| Formula | Space group | Case | Theory | Remark | Result |
|---|---|---|---|---|---|
| CaCdNb₄O₁₂ | No. 12 | -1.5% uniaxial strain along [010] | r2SCAN | - | electron effective mass m* 1.52 m0 |
| pyrochlore Sc₂Si₂O₇ | No. 227 | +2.25% shear strain between [001] and [110] | SCAN | doubtful | electron effective mass m* 1.92 m0 |
| Nb3MnSi2Sn2 | P-6m2 | - | PET-OMat-S (machine-learned potential) | - | K0 115 GPa |
| Lu₂AsBi | No. 129 | - | MACE-MPA-0 (machine-learned potential) | - | atomic volume 29.8 Å3/atom |
| Mo3Se4Te2 | P3m1 | - | HSE06+D3(BJ) | doubtful: it includes the strain energy of another functional's geometry | enthalpy of formation -0.55 eV/atom |
| Sr₃RuO₆ | No. 12 | -1.5% uniaxial strain along [100] | PBEsol | - | magnetic moment 0.20 μ_B/atom |
| Cd₂GeTe₄ | No. 121 | - | PBEsol | without LO-TO splitting | highest optical phonon frequency at Γ 228 cm^-1 |
| Mn3Ru4Zn | R-3m | - | PBEsol+DMFT | - | maximum dynamically screened moment of a d shell in the paramagnetic state 2.819 μB; largest instantaneous d-shell moment m_inst 3.174 μB |
| W₂Ru₇Pt | No. 156 | - | PBEsol | - | lowest ω_opt(Γ) (< 0 if imaginary) 44.66 cm^-1 |
| C8H20Cu2I2N4S4 | P-1 | -0.75% biaxial strain in the (010) plane | r2SCAN+D3(BJ)-ATM | - | calculated E_gap 2.22 eV |
| CrRhTe | No. 63 | at 4 GPa | PBEsol+DMFT | - | maximum dynamically screened moment of a d shell in the paramagnetic state 0.384 μB; largest instantaneous d-shell moment m_inst 2.142 μB; quasiparticle mass renormalization 1.371 |
| In₃B₂Sb₃P₂ | No. 12 | - | r2SCAN | - | calculated E_gap 0.00 eV |
| Mg₂ZrTiO₆ | No. 146 | - | PBEsol | - | electron effective mass m* 3.99 m0 |
| MoP₂ | No. 36 | -0.75% uniaxial strain along [100] | r2SCAN | - | N(E) within ~0.2 eV of EF 0.153 states/eV per atom; E_strain 0.720 meV/atom; uniaxial stress σ (positive in tension) -2.124 GPa |
| CaSi₂O₅ | No. 63 | - | PBEsol | - | mass density 2.875 g/cm^3; average nearest-neighbor distance 1.721 Å; cell length a 7.884 Å; length of lattice vector b 13.95 Å; lattice constant c 3.703 Å; ⟨d⟩ from the Si site to its 3 NNs 1.651 Å |
| Cu₂CdGeS₂Te₂ | No. 42 | - | PET-MAD-S 1.6+D3(BJ) (machine-learned potential) | without LO-TO splitting | highest optical phonon frequency at Γ 312 cm^-1 |
| Ga2AlN3 | P3m1 | -1% biaxial strain in the (0001) plane | HSE06 | - | cell length a 3.125 Å; lattice constant c 15.42 Å; mass density 5.306 g/cm^3; average nearest-neighbor distance 1.907 Å; minimum first-shell distance around Al 1.888 Å; maximum first-shell Al–neighbour separation r_max 1.897 Å |
| 4H-Ge | - | +3% shear strain between [0001] and [11-20] | optB88-vdW | doubtful: differences from other cells or methods may come from unequal k-meshes, smearings or other settings | lowest ω_opt(Γ) (< 0 if imaginary) 45.64 cm^-1 |
| C14H24Si2 | C2/m | at 1.5 GPa | HSE06+D3 | doubtful | electron effective mass m* 1.92 m0 |
| Fe₅Pb | No. 164 | on the lattice of Fe5Ge | SCAN | - | magnetic moment 2.06 μ_B/atom |
| Si2ZrGeO8 | I-42m | - | revTPSS | - | electron effective mass m* 0.35 m0 |
| Na2InGaSe4 | Amm2 | - | MACE-MPA-0 (machine-learned potential) | - | lowest ω_opt(Γ) (< 0 if imaginary) 28.28 cm^-1 |
| Hf₅Sb | No. 65 | at 0.5 GPa | r2SCAN | - | atomic volume 21.7 Å3/atom |
| Ge₂TeSe₆ | No. 162 | - | r2SCAN+D3(BJ) | - | enthalpy of formation -0.10 eV/atom |